Calculated properties

reactant complex (RC) of the protolysis HfCl4(g) + HCOOH(g) → Hf(HCOO)Cl3(g) + HCl(g), spin multiplicity 1 by ωB97X-D3(BJ) => distance between the Hf and Cl atoms whose bond is broken in the reaction 2.41 angstrom, Hf-Cl Mayer bond order (bond broken by the reaction) 0.89, distance between the H and O atoms whose bond is broken in the reaction 0.99 angstrom, H-O Mayer bond order (bond broken by the reaction) 0.88, Hf–O distance (bond formed in the reaction) 2.27 angstrom, Mayer bond order of the new Hf–O bond made by the reaction 0.34
Hhfac adsorbed on Al-terminated θ-CuAl2(001), Hhfac: hexafluoroacetylacetone (enol) by r2SCAN+rVV10//rev-vdW-DF2 (remark: the same calculation in rev-vdW-DF2 missed its lab check) => adsorption energy (negative values indicate binding) -3.26 eV, ΔE_form (ref. H2O(g), CH4(g), HF(g), H2(g)) 7.30 eV
RP-phase Sr3Ti2O7, monodomain epitaxial (001) film, misfit strain +0.5%, I4/mmm symmetry, a ≤ b in the ideal RP setting, at 0 K and constant strain by DFT-PBEsol (remark: the same calculation in r2SCAN+rVV10 missed its lab check) => average static dielectric constant 300, static out-of-plane permittivity 28.2, static relative permittivity along the a axis 436, static dielectric tensor component εbb 436, εc(0) 28.2
dissociative attachment process e + VOBr3 → Br⁻ + VOBr2 in the gas phase by PBE0-D3(BJ)//ωB97X-D3(BJ) (remark: not checked against measurements) => thermochemical reaction threshold ΔE(0 K) -0.65 eV
In-Ga-Zn oxide (amorphous, 1:3:2 metal atomic ratio), Zn atom (neighbours O at 1.94, 1.97, 1.98 and 2.07 Å; nearest metal Ga at 2.94 Å; 4.92 Å from the defect) at an O vacancy (charge +1; the missing O was bonded to 1 In and 2 Ga; nearest metals Ga at 1.8 Å, Ga at 1.8 Å, In at 2.5 Å, Ga at 3.0 Å and Zn at 3.2 Å) by DFT (r2SCAN) (remark: a learned potential made the glass; this form is never the stable one in HSE06) => local s spin magnetization inside the PAW sphere 0.003 electrons, p-projected spin density integrated over the atomic PAW sphere 0.003 electrons, d spin density integrated over the atom's PAW sphere 0.002 electrons
GaAl7N8 (Cm), interstitial As, an ordered alloy by DFT (r2SCAN) (remark: this charge state isn't settled) => nearest-neighbour As–N distance, charge state +5 1.78 angstrom, nearest-neighbour As–N distance, charge state +3 1.88 angstrom, nearest-neighbour As–N distance, charge state +2 1.81 angstrom, nearest-neighbour As–N distance, charge state 0 1.78 angstrom, nearest-neighbour As–N distance, charge state -1 1.86 angstrom
gas-phase reaction BiH2(SiH3) → BiH2 + SiH3 by PBE0-D3(BJ) (remark: not checked against measurements) => bond-breaking enthalpy at 298 K 216.9 kJ mol⁻¹, reaction entropy at 298 K and 1 bar 144 J/(mol K)
4H-SiC(0001), with one OH on each top Si atom, reaction O-H* + Hf(NMe2)4 → O-Hf(NMe2)3* + HNMe2 (first ligand exchange), 0.98 nm² cell by rev-vdW-DF2//r2SCAN+rVV10 (remark: r2SCAN+rVV10 missed its lab check on barriers; a barrierless path may exist; a lower path may exist; on the hexagonally stacked one of this polytype's two terraces; other bonds change too) => reverse activation barrier measured from the adsorbed final state 1.07 eV
acid dissociation N2H5⁺ ⇌ N2H4 + H⁺ in water, ligand, in any protonation state: hydrazine by ωB97M-V/C-PCM//B3LYP-D4 with no outer waters and a literature proton hydration energy (remark: the same calculation in ωB97M-V/SMD missed its lab check) => pKa value at 25 °C 4.0
clean TiN(100), dicarbonyl(methylcyclopentadienyl)(nitrosyl)molybdenum adsorbed on a full inhibitor layer of butanethiol (bound by BuSH → C4H9S* + ½ H2; 5.6 per nm²), less one molecule per cell,, lateral cell area 1.78 nm², under 10 Pa of gas by transition-state theory on r2SCAN+rVV10 (remark: not checked against measurements; the reference layer relaxed to a lower form; with estimated vibrations) => log10 of the fractional coverage of physisorbed or chemisorbed intact molecules in equilibrium with the gas at 250 °C, not counting reactions -9.2
2H-WSe2 (P63/mmc) with Ta on 12.5% of the W sites (2.0×10²¹ cm⁻³), bulk layered crystal, periodic array of neutral dopants, at the undoped r2SCAN+rVV10 lattice, no spin-orbit coupling by r2SCAN on r2SCAN+rVV10 geometries (remark: not checked against measurements) => folding-corrected band slope dE/dk at the Fermi surface relative to the undoped band's 0.98, fraction of spectral weight remaining in the unfolded band at the Fermi surface (FS) 87 %, relative Ta weight in the band's Fermi-surface states 12 %, host band weight on the substitution site before doping (at the Fermi surface) 9.4 %
missing O atom near the interface of amorphous HfO2 with amorphous In3GaZn2O8, 4-coordinated site (all In) in amorphous In3GaZn2O8, 3.9 Å away from interface 2 by TASK (remark: one site in one model; shallow levels aren't counted; the defect moves or rebonds away from this site; a lower structure may be missing) => lowest-formation-energy charge state across the whole amorphous In3GaZn2O8 band gap 2 e